DFT results

formula, symmetry, functional, remark, mass per unit volume [g/cc], observed
C6H20BGaO, P-1, r2SCAN+rVV10, -, 1.29, -
Cs3(BH4)(B12H12), P23, DFT (r2SCAN), -, 1.94, -
Sr2TaMoO6, I4/m, r2SCAN+U, -, 6.93, -
C4H8Cl2GeO2, C2/c, r2SCAN+rVV10, -, 2.06, -
BiMn6O8(PO4), F-43m, r2SCAN+U, -, 5.53, -
Sr2Pt3ZnSn4, P-4m2, DFT (r2SCAN), -, 9.28, -
SrLaFeTiO6, F-43m, r2SCAN+U, -, 5.87, -
LiSbF4, P213, DFT (r2SCAN), -, 4.24, -
Ba3BiN2, Cmcm, r2SCAN+rVV10, -, 5.89, -
Cr2B3, Cmcm, DFT (r2SCAN), -, 5.69, density 5.6 g/cm³ (theoretical density)
Cu8O8(NO3), Fmm2, DFT (r2SCAN), -, 5.52, -
MnSn2F6, C2/c, r2SCAN+U+rVV10, -, 4.28, -
Y4MgFe, C2/m, DFT (r2SCAN), -, 4.29, -
Pd6Te, R-3m, DFT (r2SCAN), elastically unstable, 11.4, -
LaTaON2, Fmmm, DFT (r2SCAN), -, 9.20, -
Ti3CrNi12, P4/mmm, DFT (r2SCAN), -, 8.26, -